Computed values

At the r2SCAN+rVV10 level, the reaction GeH4(g) → GeH3* + H* (dissociative adsorption) at the two atoms of one dimer (bare Si and bare Si) on otherwise chlorine-covered silicon (001)-(2×1) surface (2.36 nm² cell) (remark: this method missed its lab check on barriers) shows an activation barrier (from the adsorbed state) of 0.28 eV, a transition-state energy (relative to the separated reactants) of -0.32 eV and a reverse barrier of 2.23 eV.
At the r2SCAN+rVV10 level, the polar Pca2₁ phase of ZrO2 with 6.25 cat.% Gd and compensating vacancies on 1.56% of O sites (stress-free, one quasi-random Zr30Gd2O63 cell, uniform polarization reversal through the tetragonal structure) (remark: this method missed its lab check; real films switch at far lower fields) shows an intrinsic coercive field from the path's steepest slope (forward) of 7.3 MV/cm and an intrinsic coercive field from the path's steepest slope (backward) of 5.3 MV/cm.
At the HSE06 ΔSCF level, an Al atom (bonded to 5 O at 1.82 to 1.93 Å; 0.4 Å into the amorphous Al2O3 from the interface) in a stack of amorphous ZrO2 on amorphous Al2O3 (remark: atoms' shifts narrowly missed their lab check; one small model of the interface; the frozen core made Al's shifts 12% off in test molecules) shows a core-level Al 2p binding-energy shift (relative to the mean line inside the amorphous Al2O3) of -0.07 eV.
According to harmonic transition-state theory on r2SCAN+rVV10//rev-vdW-DF2, SiH2Cl* → SiH2* + Cl* on the Si-terminated Mo3Si(110) surface (remark: the same calculation in rev-vdW-DF2 missed its lab check on barriers) has a log10 of the forward rate constant in s⁻¹ (200 °C) of 11.2, a log10 of the forward rate constant in s⁻¹ (300 °C) of 11.4, a log10 of the forward rate constant in s⁻¹ (400 °C) of 11.6 and a log10 of the backward rate constant in s⁻¹ (300 °C, per site at unit coverages) of 10.5.
At the optB88-vdW//r2SCAN+rVV10 level, the reaction O-[C4H12NSi]* + RuCp2 → O-Ru(C5H5)* + [C4H12NSi]C5H5 (RuCp2 = bis(cyclopentadienyl)ruthenium) at a full inhibitor layer of bis(dimethylamino)dimethylsilane (bound by SiMe2(NMe2)2 + H* → SiC4H12N* + C2H7N; 2.1 per nm²), less one molecule per cell, on non-crystalline SiO2 with 4.1 surface OH groups per square nanometer (1.45 nm² cell) (remark: not checked against measurements; one patch of a glass that a learned potential made; the reference layer relaxed to a lower form; the slab has a lower form) shows a reaction energy (from the separated reactants to the adsorbed products) of 1.99 eV and a reaction energy (from the separated reactants to the separated products) of 3.46 eV.
According to transition-state theory on PBEsol with r2SCAN+rVV10's prefactor, an In adatom on Mo(110) (remark: the same calculation in r2SCAN+rVV10 missed its lab check on barriers) has a rate per path of hopping in the easiest direction (25 °C) of 6.6e+07 s⁻¹, a rate per path of hopping in the easiest direction (100 °C) of 5.2e+08 s⁻¹, a rate per path of hopping in the easiest direction (250 °C) of 5.4e+09 s⁻¹ and a rate per path of hopping in the easiest direction (400 °C) of 2e+10 s⁻¹.
At the HSE06 on r2SCAN geometries level, a Ga atom (bonded to 4 O; 3.55 Å from the defect) at an O vacancy (charge 0; the missing O was bonded to 2 In, 1 Ga and 1 Zn; nearest metals Zn at 1.8 Å, In at 1.9 Å, In at 2.7 Å, Ga at 3.3 Å and Ga at 3.5 Å) in a-InGaZnO4 obtained at a quenching rate of 270 K ps⁻¹ (remark: such values missed their lab check; a learned potential made the glass; includes a lasting rearrangement of the glass) shows a quadrupole coupling C_Q of ⁷¹Ga of -9.3 MHz.
According to ωB97M-V//ωB97X-D3(BJ), the gas-phase dissociative electron attachment e⁻ + ZnF2 → ZnF⁻ + F (remark: not checked against measurements) has a thermochemical threshold energy at 0 K of 3.15 eV.
At the r2SCAN-D4//ωB97X-D3(BJ) level, the gas-phase reaction H2O + Si(CH3)(OSiH3)3 → CH4 + Si(OH)(OSiH3)3 (second reactant: a molecular model of a methyl; surface modeled: a low-k organosilicate) (remark: not checked against measurements) shows an activation enthalpy at 298 K (from separated reactants, singlet path) of 152.8 kJ/mol.
According to PBE0-D3(BJ), the gas-phase reaction Zr(NH2)(OMe)3 → Zr(NH2)(OMe)2 + OMe has a Zr-O distance to the leaving ligand in the reactant of 1.929 Å, a total Wiberg-Mayer bond order to the leaving ligand of 0.94, a relaxed force constant of the bond that breaks of 362 N/m, a Bader charge on the leaving ligand in the reactant of -0.67 e and an electronic dissociation energy to unrelaxed fragments of 493 kJ/mol.
At the r2SCAN+rVV10 level, an m-ZrO2 (111) slab in vacuum (P21/c, 5 cation layers) (with 1 HCl taken up on each face per 49 Å² cell) (remark: not checked against measurements; sensitive to the arrangement of H) shows a magnitude of the difference between its faces' vacuum levels of 0.00 eV and a change in ionisation energy from the bare film (from the bulk band edge, mean of both faces) of 0.87 eV.
According to DFT (PBEsol), orthorhombic Y3Pd2Si3 [Cmcm] (r2SCAN structure, axes a < b < c) has a ballistic conductance per area (across the (001) plane) of 0.142 ×10¹⁵ S/m², a ballistic conductance per area (across the (100) plane) of 0.274 ×10¹⁵ S/m², a ballistic conductance per area (across the (010) plane) of 0.272 ×10¹⁵ S/m², a ballistic conductance per area (across the (110) plane) of 0.272 ×10¹⁵ S/m², a ballistic conductance per area (across the (101) plane) of 0.266 ×10¹⁵ S/m² and a ballistic conductance per area (across the (011) plane) of 0.235 ×10¹⁵ S/m².
At the transition-state theory on rev-vdW-DF2//r2SCAN+rVV10 level, the reaction Ru(EtCp)2 → C14H17Ru* + H* (by C-H scission; Ru(EtCp)2 = bis(ethylcyclopentadienyl)ruthenium) at a full inhibitor layer of acetylacetone (enol) (bound by Hacac → C5H7O2* + ½ H2; 2.5 per nm²) on clean (0001) facet of Ru (1.57 nm² cell, gas at 10 Pa) (remark: not checked against measurements; from a constrained structure, not a true saddle; the inhibitors move aside, over an unknown barrier; with estimated vibrations) shows a Arrhenius activation energy of the reaction from the adsorbed state (250 °C) of 0.73 eV, a log10 of the rate constant of the reaction from the adsorbed state in s⁻¹ (250 °C) of 5.8, a log10 of the reverse rate constant in s⁻¹ (250 °C) of 8.5 and a log10 of the reaction probability per collision (250 °C) of -5.4.
At the hybrid DFT (HSE06) level, C on Se's site in free-standing monolayer GaSe (remark: not checked against measurements) shows a formation energy when neutral (from graphite and solid Se) of 4.44 eV.
At the ωB97M-V//ωB97X-D3(BJ) level, gaseous NiF3⁺ (quintet, cation of: nickel trifluoride) (remark: the triplet is spin-contaminated, so the true gap may differ much; a ground state's spin is unsure) shows an electronic energy of the triplet relative to the quintet of 0.08 eV.
At the PBE0-D3(BJ) level, the gas-phase reaction AlHF2 → AlHF + F shows a Al-F distance to the leaving ligand in the reactant of 1.639 Å, a total Wiberg-Mayer bond order to the leaving ligand of 0.66, a relaxed force constant of the bond that breaks of 479 N/m, a Bader charge on the leaving ligand in the reactant of -0.87 e and an electronic dissociation energy to unrelaxed fragments of 642 kJ/mol.